Simulation summary

AuK₅Cl₄ [C2/m]; HISS+SOC; theoretical direct band gap: 3.860 eV
InNb₅(1 1 0) surface [P4/mmm], 9.6 Å film; PBEsol; surface energy γ: 2.11 J/m²
Rh₂Ba₈AsP [P-1]; PBEsol; average distance from As to its 6 nearest neighbors: 3.173 Å
GaLa₅Te₈ [I-4], yttrium-on-lanthanum substitution (Y_La) (site 2 of 2), 1 in 10; PBEsol; ΔE_sub: 0.57 eV